Simulation summary

Task: estimate the ωB97M-V//ωB97X-D3(BJ) result for the gas-phase ligand exchange WH2Cp2 + AlI3 → WHCp2I + AlHI2 (remark: not checked against measurements; the saddle lies below the separated products).
Answer: activation enthalpy at 298 K relative to the separated reactants on the singlet surface 30.5 kJ/mol

Task: estimate the DD-r2SCAN result for a complex of a vacant Si site and a vacant O site in Si2N2O (disilicon dinitride oxide) [Cmc21] (in its lowest form at each charge) (remark: not checked against measurements).
Answer: double acceptor level (−/2−) above E_v 4.13 eV, pressure coefficient of the (-1/-2) transition level relative to the valence band maximum 27 meV/GPa and pressure derivative of the (-1/-2) level depth below the conduction-band minimum 36 meV/GPa

Task: estimate the r2SCAN on HSE06 geometries result for Fe on Hf's site in HfSiO4 [I41/amd] (charge -1, spin 5/2, about D2d symmetry, nucleus: Si with 4 O at 1.62 to 1.63 Å, 3.56 Å from the atom with the most spin, mean of 4 alike) (remark: the isotropic part lacks core polarization).
Answer: ²⁹Si Fermi contact term -2.61 MHz and b(²⁹Si) (A∥ = a + 2b) -0.57 MHz

Q: What does r²SCAN give for a Ga atom (bonded to 4 O; 3.61 Å from the defect) (the lower in shift of 2 such) at an O vacancy holding two H (charge +2; as one H on metal and a hydroxyl; the missing O was bonded to 4 In; nearest metals In at 2.1 Å, In at 2.2 Å, In at 2.5 Å, In at 2.6 Å and Ga at 3.6 Å) in amorphous In-Ga-O with In:Ga = 2:1 (remark: not checked against measurements; a learned potential made the glass; without the cell's charged background, about 0.2 eV higher per unit of positive charge; with the core hole its sign may differ)?
A: The Ga 1s XPS binding energy shift (initial-state approximation) referenced to the mean of all Ga sites in the defect-free film is 0.24 eV and the initial-state Ga 1s core-level binding energy shift relative to the same atom in the defect-free structure is 0.21 eV.

Task: estimate the HSE result for a complex of B-site Mg and B-site Mg in hexagonal boron nitride (at the measured lattice, charge -1, spin 1/2, about C1 symmetry, nucleus: Mg with 4 N at 1.89 to 2.37 Å, part of the defect, 2.0 Å from the atom with the most spin) (remark: this charge is never the stable one).
Answer: ²⁵Mg NQCC -15.4 MHz, asymmetry parameter of the electric-field-gradient (EFG) tensor 0.73, ∫(ρ↑ − ρ↓) dV over the atom's Voronoi cell -0.002 electrons, site-projected net spin of s character (PAW sphere) -0.002 electrons, p-projected spin magnetization within the atom's PAW sphere -0.001 electrons and atomic d spin population ρ_d (PAW sphere) 0.002 electrons

Task: estimate the ωB97M-V/SMD//B3LYP-D4 result for the second intermediate in the aqueous cleavage of the Si-Ge bond of SiF3-Ge(GeH3)3 (a cluster model of SiGe) by HF2⁻ (3 further explicit waters, etchant at 1 mol/L, associative path; at this point: adduct).
Answer: Wiberg index of the scissile Si–Ge bond to the leaving group 0.70, IAO partial charge of the central Si 1.79 e and partial charge on the leaving germanium from intrinsic atomic orbital analysis -0.23 e

Task: estimate the r2SCAN with half a core hole result for an O atom (neighbours Ga at 1.85 Å (which has 4 O), Zn at 1.98 Å (4 O), Zn at 1.98 Å (4 O), Zn at 2.33 Å (5 O)) in amorphous Ga-Zn-O with Ga:Zn = 1:5 (defect-free, quenched sample 7, 1 eV broadening, energy scale calibrated to ZnO's measured peak) (remark: not checked against measurements; a learned potential made the glass).
Answer: oxygen K-edge photoabsorption cross section at peak 1 of 2 1.24 Mb and cross section at the 2nd of 2 maxima in the O K-edge NEXAFS 0.49 Mb

Q: What does LAK on r2SCAN geometries give for an O atom (bonded to 3 In; 3.39 Å from the defect) at an O vacancy (charge +2; the missing O was bonded to 4 In and 1 Zn; nearest metals In at 2.3 Å, In at 2.3 Å, Zn at 2.4 Å, In at 2.4 Å and In at 2.5 Å) in amorphous In-Zn-O with In:Zn = 2:1 (remark: such values missed their lab check; a learned potential made the glass)?
A: The NQCC C_Q for ¹⁷O is 3.47 MHz.